DFT results

ScAu3Al (C2/m) by r²SCAN → free-carrier plasma frequency 4.44 eV, RMS Fermi velocity 7.57 ×10⁵ m/s, ρ0 × λ 20.1 ×10⁻¹⁶ Ω m², ħω_p,min 2.77 eV, ωp,max 5.69 eV, ρ × λ (best axis) 13.7 ×10⁻¹⁶ Ω m²
Y2Pd4AuGe3 (P-4m2) by r²SCAN → free-carrier plasma frequency 4.45 eV, RMS Fermi velocity 4.70 ×10⁵ m/s, ρ0 × λ 12.4 ×10⁻¹⁶ Ω m², ħω_p,min 3.24 eV, ωp,max 4.95 eV, ρ × λ (best axis) 9.98 ×10⁻¹⁶ Ω m²
Mg2Pd3P (R-3m) by r²SCAN → free-carrier plasma frequency 5.10 eV, RMS Fermi velocity 5.63 ×10⁵ m/s, ρ0 × λ 11.7 ×10⁻¹⁶ Ω m², ħω_p,min 4.44 eV, ωp,max 6.21 eV, ρ × λ (best axis) 8.77 ×10⁻¹⁶ Ω m²
CaRu4Ge6 (I-42m) by r²SCAN → free-carrier plasma frequency 0.89 eV, RMS Fermi velocity 1.49 ×10⁵ m/s, ρ0 × λ 102 ×10⁻¹⁶ Ω m², ħω_p,min 0.80 eV, ωp,max 1.05 eV, ρ × λ (best axis) 75.5 ×10⁻¹⁶ Ω m²
La6In5Sb (Immm) by r²SCAN → free-carrier plasma frequency 3.02 eV, RMS Fermi velocity 3.93 ×10⁵ m/s, ρ0 × λ 23.2 ×10⁻¹⁶ Ω m², ħω_p,min 2.80 eV, ωp,max 3.17 eV, ρ × λ (best axis) 22.8 ×10⁻¹⁶ Ω m²
HfRhSn (P-62m) by r²SCAN → free-carrier plasma frequency 2.88 eV, RMS Fermi velocity 4.86 ×10⁵ m/s, ρ0 × λ 29.4 ×10⁻¹⁶ Ω m², ħω_p,min 0.81 eV, ωp,max 4.86 eV, ρ × λ (best axis) 10.4 ×10⁻¹⁶ Ω m²
VNi6Ir2 (C2/m) by r²SCAN → free-carrier plasma frequency 3.90 eV, RMS Fermi velocity 2.83 ×10⁵ m/s, ρ0 × λ 10.2 ×10⁻¹⁶ Ω m², ħω_p,min 3.46 eV, ωp,max 4.27 eV, ρ × λ (best axis) 8.86 ×10⁻¹⁶ Ω m²
Hf2SnB (P63/mmc) by r²SCAN → free-carrier plasma frequency 4.29 eV, RMS Fermi velocity 7.25 ×10⁵ m/s, ρ0 × λ 20.3 ×10⁻¹⁶ Ω m², ħω_p,min 2.15 eV, ωp,max 5.03 eV, ρ × λ (best axis) 15.0 ×10⁻¹⁶ Ω m²
Pt3Ag2 (R-3m) by r²SCAN → free-carrier plasma frequency 6.82 eV, RMS Fermi velocity 6.01 ×10⁵ m/s, ρ0 × λ 7.59 ×10⁻¹⁶ Ω m², ħω_p,min 4.58 eV, ωp,max 7.70 eV, ρ × λ (best axis) 6.09 ×10⁻¹⁶ Ω m²
VPd6Ga (P4/mmm) by r²SCAN → free-carrier plasma frequency 3.33 eV, RMS Fermi velocity 3.21 ×10⁵ m/s, ρ0 × λ 16.1 ×10⁻¹⁶ Ω m², ħω_p,min 2.13 eV, ωp,max 3.78 eV, ρ × λ (best axis) 13.0 ×10⁻¹⁶ Ω m²
SrCuAu2 (R-3m) by r²SCAN → free-carrier plasma frequency 4.87 eV, RMS Fermi velocity 9.17 ×10⁵ m/s, ρ0 × λ 19.8 ×10⁻¹⁶ Ω m², ħω_p,min 2.78 eV, ωp,max 5.63 eV, ρ × λ (best axis) 15.5 ×10⁻¹⁶ Ω m²
Rh2Pt5Cu2 (C2/m) by r²SCAN → free-carrier plasma frequency 3.39 eV, RMS Fermi velocity 2.31 ×10⁵ m/s, ρ0 × λ 11.3 ×10⁻¹⁶ Ω m², ħω_p,min 2.81 eV, ωp,max 3.77 eV, ρ × λ (best axis) 9.40 ×10⁻¹⁶ Ω m²
ScHf2Ir9 (P4/mmm) by r²SCAN → free-carrier plasma frequency 5.33 eV, RMS Fermi velocity 4.25 ×10⁵ m/s, ρ0 × λ 8.38 ×10⁻¹⁶ Ω m², ħω_p,min 4.88 eV, ωp,max 5.54 eV, ρ × λ (best axis) 7.70 ×10⁻¹⁶ Ω m²
Ag2SbTeS4 (C2/c) by r²SCAN → free-carrier plasma frequency 2.44 eV, RMS Fermi velocity 3.60 ×10⁵ m/s, ρ0 × λ 32.2 ×10⁻¹⁶ Ω m², ħω_p,min 2.00 eV, ωp,max 2.83 eV, ρ × λ (best axis) 24.6 ×10⁻¹⁶ Ω m²
WFe14Si (Cmmm) by r²SCAN → free-carrier plasma frequency 3.46 eV, RMS Fermi velocity 3.02 ×10⁵ m/s, ρ0 × λ 14.5 ×10⁻¹⁶ Ω m², ħω_p,min 2.58 eV, ωp,max 3.93 eV, ρ × λ (best axis) 12.0 ×10⁻¹⁶ Ω m²
Y7Au2S2 (Imm2) by r²SCAN → free-carrier plasma frequency 2.01 eV, RMS Fermi velocity 2.87 ×10⁵ m/s, ρ0 × λ 36.8 ×10⁻¹⁶ Ω m², ħω_p,min 1.12 eV, ωp,max 3.10 eV, ρ × λ (best axis) 16.2 ×10⁻¹⁶ Ω m²